With DFT-PBEsol, we obtain for SrTeSe$_2$ (space group P4mm) a density of 5.471 g/cm³, a mean distance to the nearest neighbour of 2.886 Å, a lattice constant a of 5.292 Å, a lattice constant c of 4.045 Å and a mean distance from the Sr site to its 8 nearest neighbours of 3.330 Å. With DFT-PBEsol, we obtain for RbCo$_2$Se$_2$ (space group I4/mmm) a density of 6.048 g/cm³, a mean distance to the nearest neighbour of 2.534 Å, a lattice constant a of 3.820 Å, a lattice constant c of 13.59 Å and a mean distance from the Rb site to its 20 nearest neighbours of 3.691 Å. With DFT (r2SCAN), we obtain for NbAgGe$_2$ (space group P4/nmm) a density of 8.556 g/cm³, a mean distance to the nearest neighbour of 2.702 Å, a lattice constant a of 3.753 Å, a lattice constant c of 9.536 Å and a mean distance from the Nb site to its 12 nearest neighbours of 2.947 Å. With r2SCAN+rVV10, we obtain for Co$_3$FeSe$_4$S$_4$ (space group C2/m) a density of 5.556 g/cm³, a mean distance to the nearest neighbour of 2.279 Å, a lattice constant a of 10.23 Å, a lattice constant b of 6.599 Å, a lattice constant c of 7.824 Å and a β of the conventional cell of 130.0 °.